Compound, Case, Theory, Shortest bond from adsorbate C to surface Mo [Å]
CO on Mo(110) with one threefold-hollow O per two surface Mo atoms in a (2×1) arrangement, molecularly adsorbed at 0.89 per nm², rev-vdW-DF2, 2.02